Sr2Na3SbO6 (space group C2/m); DFT (r2SCAN); elastic shear modulus: 37 GPa; modulus of elasticity: 94 GPa
V2Cu2CaO8 (space group P21/c); r²SCAN+U; elastic shear modulus: 31 GPa; modulus of elasticity: 83 GPa
ordered Mg0.2Hg0.8Te (space group I-4m2); DFT (r2SCAN); elastic shear modulus: 14 GPa; modulus of elasticity: 37 GPa
MgCaSb (space group P4/nmm); r²SCAN+rVV10; elastic shear modulus: 25 GPa; modulus of elasticity: 63 GPa
Zr4CoN2 (space group Cmcm); DFT (r2SCAN); elastic shear modulus: 112 GPa; modulus of elasticity: 277 GPa
B2 GaRh (space group Pm-3m); DFT (r2SCAN); elastic shear modulus: 77 GPa; modulus of elasticity: 206 GPa
Bi12Pd4Sr (space group Im-3); r²SCAN+rVV10; elastic shear modulus: 18 GPa; modulus of elasticity: 50 GPa
Zr3Pr2O8Cl2 (space group Pbcn); DFT (r2SCAN); elastic shear modulus: 40 GPa; modulus of elasticity: 100 GPa
MoVAs2 (space group Pmc21); DFT (r2SCAN); elastic shear modulus: 93 GPa; modulus of elasticity: 225 GPa
TiGeTe4 (space group P2/m); r²SCAN+D4; elastic shear modulus: 13 GPa; modulus of elasticity: 33 GPa
ordered Mg0.75Hg0.25FeP4O12 (space group P2); r²SCAN+U; elastic shear modulus: 37 GPa; modulus of elasticity: 93 GPa
NiIr3O6 (space group P2/m); DFT (r2SCAN); elastic shear modulus: 88 GPa; modulus of elasticity: 236 GPa